When La3YSc4O12 [Pm] is calculated with r2SCAN, the slope of E_g versus pressure is 11.0 meV/GPa, the calculated band-gap deformation potential dE_g/d ln V is -1.86 eV, the calculated change in the smallest direct energy gap per unit volumetric strain is -1.86 eV and the bulk modulus −V(∂P/∂V) is 169 GPa.

We ran r2SCAN+rVV10 on C5H8O5 [C2] and found that its slope of E_g versus pressure is -109 meV/GPa, its calculated band-gap deformation potential dE_g/d ln V is 1.65 eV, its calculated change in the smallest direct energy gap per unit volumetric strain is 1.65 eV and its bulk modulus −V(∂P/∂V) is 15.2 GPa.

When Na2C6O4Br2·4H2O [P-1] is calculated with r2SCAN+rVV10, the slope of E_g versus pressure is -31.2 meV/GPa, the calculated band-gap deformation potential dE_g/d ln V is 0.75 eV, the calculated change in the smallest direct energy gap per unit volumetric strain is 0.73 eV and the bulk modulus −V(∂P/∂V) is 24.0 GPa.

We ran r2SCAN+U on Ni2O4Zn [I4_1/amd] and found that its slope of E_g versus pressure is 0.7 meV/GPa, its calculated band-gap deformation potential dE_g/d ln V is -0.13 eV, its calculated change in the smallest direct energy gap per unit volumetric strain is -0.42 eV, its volume scaling exponent of the magnetic moment is 1.07 and its bulk modulus −V(∂P/∂V) is 182 GPa.